H-passivated Si(100)-2×1 surface made up of H–Si–Si–H dimers, band of the skeletal bend at C bonded to three C and Ru (the higher in wavenumber of 2 such; 2 modes per cell) at the reacting site after the step Si-H* + Ru(EtCp)(dmpd) → Si-Ru(EtCp)* + Hdmpd (dmpd = 2,4-dimethylpentadienyl), 1.2 nm² cell by DFT (PBEsol) (remark: the product may have lower forms) → ω_harm (intensity-weighted mean) 607 cm^-1
4H-CSi, vanadium on the Si site adjacent to a C-on-Si antisite, 4H polytype, charge 0, C1 symmetry, local vibrational mode: the highest of 6, mostly of atoms other than the defect's C, in a phonon gap by HSE06 at r2SCAN's lattice (remark: its lab check passed, but had no case like this) → harmonic vibrational frequency (96-site supercell, single k-point) 733 cm^-1
amorphous SiO₂ with a surface OH density of 4.1 nm⁻², band of the O-H stretch of OH bonded to Hf (the lower in wavenumber of 2 such; one mode per cell) at the reacting site before the step O-H* + O-Hf(OH)3* → (O)2Hf(OH)2* + H2O (earlier: HfCl4 binds at O-H and loses Cl as HCl, then H2O replaces the grafted group's Cl with OH, releasing HCl (three times)), 1.5 nm² cell by r2SCAN+rVV10 (remark: such values missed their lab check in r2SCAN+rVV10; one small patch, and a learned potential made the glass) → harmonic frequency ω 3826 cm^-1, band position with Morse anharmonic correction 3642 cm^-1, harmonic frequency of the deuterated isotopologue (D replacing H) 2785 cm^-1
InP, interstitial H adjacent to a P monovacancy (Hᵢ–V_P), charge 0, C2v symmetry, local vibrational mode: the 2nd highest of 3, a bend or wag of H across its bonds to In and In by PBEsol at r2SCAN's lattice (remark: the cell may be too small; may depend on the cell's size and k-points) → harmonic frequency ω 614 cm^-1
amorphous InGaZnO₄ with a surface OH density of 6.9 nm⁻², band of the symmetric N-C stretch of CH2 bonded to C and N (mixed with the C-C stretch of CH3 bonded to C; rock of CH3 bonded to C; the higher in wavenumber of 2 such; one mode per cell) at the reacting site before the step O-H* + O-SiH2(NEt2)* → (O)2SiH2* + HNEt2 (earlier: SiH2(NEt2)2 binds at O-H and loses NEt2 as HNEt2), 1.2 nm² cell by r2SCAN+rVV10 (remark: such values missed their lab check in r2SCAN+rVV10; one small patch, and a learned potential made the glass) → harmonic frequency ω 1039 cm^-1
hydroxyl-terminated α-Al₂O₃(0001) (15.3 μ-OH/nm²), band of the skeletal bend at CH bonded to two C (mixed with the C-C stretch of CH bonded to two C; skeletal bend at C bonded to two C and Si; the 2nd highest in wavenumber of 4 such; one mode per cell) at the reacting site after the step O-H* + SiPh(OMe)3 → O-SiPh(OMe)2* + MeOH, 1.4 nm² cell by DFT (PBEsol) (remark: such values missed their lab check in r2SCAN+rVV10; the product may have lower forms) → harmonic frequency ω 990 cm^-1
cubic O₃Y₂, O interstitial adjacent to Hf on the Y site (Oᵢ–Hf_Y), charge +1, C1 symmetry, local vibrational mode: the only one, mainly a stretch of O-O by r2SCAN meta-GGA (remark: its lab check passed, but had no case like this) → harmonic frequency ω 915 cm^-1, harmonic vibrational frequency with ¹⁸O substituted for ¹⁶O at the defect O atom 891 cm^-1, harmonic wavenumber after ¹⁶O → ¹⁸O isotope substitution at an O site 1.48 Å from the defect O atom 888 cm^-1
CuAu-I ordered As₂GaIn, interstitial H adjacent to an As monovacancy (Hᵢ–V_As), In and Ga in alternate (001) planes (the real alloy is mostly random), charge +2, C2v symmetry, local vibrational mode: the 3rd highest of 3, a bend or wag of H across its bonds to In and In by PBEsol at r2SCAN's lattice (remark: the structure may be metastable in r2SCAN) → harmonic vibrational frequency (64-site supercell, single k-point) 526 cm^-1
bare (100) surface of TiN, band of the antisymmetric deformation of CH3 bonded to Si (6 modes per cell) at the reacting site after the step SiMe3Cl → SiMe3* + Cl*, 1.2 nm² cell by rev-vdW-DF2 (remark: such values missed their lab check in r2SCAN+rVV10; the product may have lower forms) → ω_harm (intensity-weighted mean) 1397 cm^-1
clean Rh(111) surface, band of the C-C stretch of CH3 bonded to C (2 modes per cell) at the reacting site after the step ZnEt2 → ZnEt* + Et*, 1.0 nm² cell by r2SCAN+rVV10 (remark: such values missed their lab check in r2SCAN+rVV10; the product may have lower forms) → ω_harm (intensity-weighted mean) 1007 cm^-1
bare GaN(10-10), band of the antisymmetric C-H stretch of CH3 bonded to Si (the 2nd highest in wavenumber of 3 such; 2 modes per cell) at the reacting site after the step SiMe3(NMe2) → SiMe3* + NMe2*, 1.0 nm² cell by DFT (PBEsol) (remark: the product may have lower forms) → ω_harm (intensity-weighted mean) 3019 cm^-1
β-Si₃N₄(0001) with surface densities of 6.0 nm⁻² for NH₂ and 6.0 nm⁻² for NH, band of the antisymmetric Si-N stretch of NH bonded to two Si (one mode per cell) at the reacting site after the step N-H* + MoCl5 → N-MoCl4* + HCl, 1.5 nm² cell by DFT (PBEsol) (remark: such values missed their lab check in r2SCAN+rVV10; other bonds also changed, which the equation doesn't show; the product may have lower forms; less sure, as it couples to atoms that were held) → harmonic frequency ω 913 cm^-1
AlN, N-on-Al antisite (N_Al), charge +3, Cs symmetry, local vibrational mode: the 2nd highest of 2 by r2SCAN meta-GGA → harmonic frequency ω 1006 cm^-1, harmonic vibrational frequency with the defect's ¹⁴N replaced by ¹⁵N 983 cm^-1
GaP, interstitial H adjacent to a Ga monovacancy (Hᵢ–V_Ga), charge -2, C3v symmetry, local vibrational mode: the 3rd highest of 3, mostly of atoms other than the defect's H, in a phonon gap by r2SCAN meta-GGA (remark: its lab check passed, but had no case like this) → harmonic frequency ω 268 cm^-1, harmonic vibrational frequency (64-site supercell, single k-point) 267 cm^-1
clean Ir(111) surface, band of the symmetric Ir-O stretch of O bonded to three Ir (one mode per cell) at the reacting site after the step RuO4 → RuO3* + O*, 1.0 nm² cell by rev-vdW-DF2 (remark: such values missed their lab check in r2SCAN+rVV10; the product may have lower forms) → harmonic frequency ω 520 cm^-1
rutile TiO2 (space group P42/mnm), Ga on Ti's site next to interstitial H, charge 0, C1 symmetry, local vibrational mode: the 2nd highest of 2, a bend or wag of H across its bond to O by RPBE at r2SCAN's lattice (remark: the perfect host has unstable modes in r2SCAN) → harmonic frequency ω 1037 cm^-1
hydroxylated hexagonal La₂O₃(0001) surface with 10.0 OH/nm², band of the O-H stretch of hydrogen-bonded OH bonded to two La (one mode per cell) at the reacting site before the step O-H* + MoO2Cl2 → O-MoO2Cl* + HCl, 1.2 nm² cell by r2SCAN+rVV10 (remark: such values missed their lab check in r2SCAN+rVV10; one of several forms of this termination) → harmonic frequency ω 3675 cm^-1, harmonic frequency of the deuterated isotopologue (D replacing H) 2674 cm^-1
clean Ru(0001) surface, gain peak (mostly the umbrella of CH3 bonded to C) in the infrared difference spectrum (after less before, reacting groups only, field normal to the surface, 20 cm-1 line width) of the step ZnEt2 → ZnEt* + Et*, 1.0 nm² cell by r2SCAN+rVV10 (remark: such values missed their lab check in r2SCAN+rVV10; the product may have lower forms) → harmonic frequency ω 1391 cm^-1
clean Mo(110) surface, gain peak (mostly the symmetric C-H stretch of CH3 bonded to C) in the infrared difference spectrum (after less before, reacting groups only, field normal to the surface, 20 cm-1 line width) of the step Ru(dmbd)(CO)3 → Ru(dmbd)(CO)2* + CO* (dmbd = 2,3-dimethylbutadiene), 1.1 nm² cell by r2SCAN+rVV10 (remark: such values missed their lab check in r2SCAN+rVV10; the product may have lower forms) → harmonic frequency ω 3015 cm^-1
clean W(110) surface, band of the Mo-Cl stretch of Cl bonded to Mo (one mode per cell) at the reacting site before the step MoO2Cl* → MoO2* + Cl* (earlier: MoO2Cl2 dissociates at its bond to Cl), 1.1 nm² cell by r2SCAN+rVV10 (remark: such values missed their lab check in r2SCAN+rVV10; other bonds also changed, which the equation doesn't show) → harmonic frequency ω 376 cm^-1
wurtzite BeO (space group P6₃mc, No. 186), interstitial H adjacent to Li on the Be site (Hᵢ–Li_Be), charge 0, Cs symmetry, local vibrational mode: the only one, mainly a stretch of O-H by PBEsol at r2SCAN's lattice (remark: rough, as the stretch pulls hard on its neighbours) → harmonic frequency ω 3318 cm^-1
Ge, Si on a lattice site adjacent to P on a lattice site (Si_Ge–P_Ge), at the measured lattice, charge +1, C3v symmetry, local vibrational mode: the 2nd highest of 3, 2-fold degenerate by r2SCAN meta-GGA → harmonic frequency ω 384 cm^-1, harmonic vibrational frequency (64-site supercell, single k-point) 388 cm^-1, harmonic frequency with the defect's ²⁸Si replaced by ³⁰Si 375 cm^-1
SeZn, Zn monovacancy adjacent to N on the Se site (V_Zn–N_Se), charge -2, C3v symmetry, local vibrational mode: the 2nd highest of 2 by HSE06 at r2SCAN's lattice → harmonic vibrational frequency (64-site supercell, single k-point) 311 cm^-1
monoclinic O₂Zr (space group P2₁/c, No. 14), La on the Zr site adjacent to C on the O site (La_Zr–C_O), charge +3, at a 3-fold site of O, C1 symmetry, local vibrational mode: the 2nd highest of 3, an asymmetric O-C-O stretch by PBEsol at r2SCAN's lattice (remark: its lab check passed, but had no case like this; the structure may be metastable in r2SCAN) → harmonic frequency ω 1207 cm^-1